crystal	symmetry	system	theory	result
AlOs	Pm-3m, no. 221	freestanding NW (wire axis ∥ [100], D = 0.48 nm), 4 atoms/cell, cell formula Al2Os2	r²SCAN	fraction of bulk bonds broken in the ideal cut (bond cutoff 3.12 Å) 50 %; fraction of undercoordinated atoms in the ideal bulk-cut structure 100 %
Ru2Al3	I4/mmm	free-standing 0.63 nm diameter [110] nanowire, 10 atoms per repeat, as Al6Ru4	r²SCAN	fraction of bulk bonds broken in the ideal cut (bond cutoff 3.18 Å) 43 %; fraction of undercoordinated atoms in the ideal bulk-cut structure 100 %
ZrSi2 (zirconium disilicide)	Cmcm, no. 63	freestanding NW (wire axis ∥ [001], D = 1.56 nm), 42 atoms/cell, cell formula Zr14Si28	r²SCAN	fraction of bulk bonds broken in the ideal cut (bond cutoff 3.27 Å) 15 %; fraction of undercoordinated atoms in the ideal bulk-cut structure 55 %
OsSi	Pm-3m	free-standing 0.94 nm diameter [100] nanowire, 16 atoms per repeat, as Os8Si8	r²SCAN	fraction of bulk bonds broken in the ideal cut (bond cutoff 3.05 Å) 27 %; fraction of undercoordinated atoms in the ideal bulk-cut structure 75 %
PtAl2	Fm-3m	free-standing 1.05 nm diameter [110] nanowire, 21 atoms per repeat, as Al14Pt7	r²SCAN	fraction of bulk bonds broken in the ideal cut (bond cutoff 3.07 Å) 26 %; fraction of undercoordinated atoms in the ideal bulk-cut structure 76 %